[r²SCAN+rVV10] BaPdP (No. 14): mean Bader charge on barium atoms = 1.30 e, mean Bader charge on palladium atoms = -0.47 e, mean Bader charge on phosphorus atoms = -0.83 e
[DFT-r2SCAN] MgIrSb (No. 216): imaginary part of the dielectric constant due to interband transitions at 3 eV = 6.9, imaginary part of the dielectric constant due to interband transitions at 5 eV = 5.3
[DFT-r2SCAN] Y2SnS (No. 160): ρ × λ (worst axis) = 24.9 ×10⁻¹⁶ Ω m²
[DFT-r2SCAN] CuMgO2 (No. 141): in-plane electron effective mass m*_ab = 1.1 m₀, m_e* along c = 29 m₀
[DFT-r2SCAN] MnCu5 (No. 65): colour parameter L* = 78, redness (a*) = 4, b* (CIELAB color) = -1, CIELAB chroma = 5
[r²SCAN+U] YbMnF7 (No. 4): opposite-spin valence band edge below the VBM = 0.91 eV, energy separation between the spin-up and spin-down conduction band minima = 2.07 eV
[r²SCAN+U] Na3Co(CO3)(PO4) (No. 4): elastic stiffness C46 = 0.9 GPa
[DFT-r2SCAN] LaHfTiIr2 (No. 119): elastic stiffness C11 = 181 GPa, elastic stiffness C12 = 127 GPa, elastic stiffness C13 = 114 GPa, elastic stiffness C33 = 184 GPa, elastic stiffness C44 = 23.2 GPa, elastic stiffness C66 = 43.2 GPa